Simulation summary

At the PET-MAD (a learned potential) level, a (11-23) ruthenium grain boundary with the atom at the spacious site removed shows an E_seg per defect of -1.82 eV, a γ_GB of 1.88 J m⁻² and an excess volume per unit area of 0.280 Å.